Calculated properties

We ran PBEsol on Si: silicon with 2 Si added, in charge state +2, structure 26f01f and found that its energy from the start is -0.51 eV. When K3Sb (Fm-3m) is measured, the band gap is 1.4 eV (cubic, p-type photocathode). When cubic K₃Sb is calculated with HSE06, the calculated least direct gap is 1.47 eV. When YPt2B2C (I4/mmm) is calculated with r2SCAN, the density is 11.05 g/cm³, the energy above competing phases is 62 meV/atom, the cohesive energy is 6.61 eV/atom and the states at Fermi level is 0.37 per eV per atom. When the CoNiSi(013) surface (Pnma) is calculated with RPBE, the adsorption energy of C by RPBE is 2.27 eV, the adsorption energy of O by RPBE is -0.16 eV and the adsorption energy of C less that of O by RPBE is 2.43 eV. We ran r²SCAN+rVV10 on the ThNTe(105) surface (I4/mmm) and found that its surface energy is 0.87 J/m². When interstitial H in Y₂Ni₂Sn (Immm) is calculated with r2SCAN, the binding energy of one added H atom is 0.54 eV, the volume that one added H atom takes up is 3.1 Å³ and the change of the cell's net moment with one H atom added is 0.00 μB. We ran r²SCAN+rVV10 on Ba₂ThN₂ (P3̄m1) (remark: the magnetic order is undecided) and found that its largest atomic moment is 0.26 μB, its magnetisation is 0.01 T, its size of the spin polarisation at Fermi level is 23 % and its lead of parallel spins over the best other order is 1.5 meV per magnetic atom. We ran r²SCAN+rVV10 on Ag3TaTe4 (P-43m) and found that its volume is 32.1 Å³ per atom.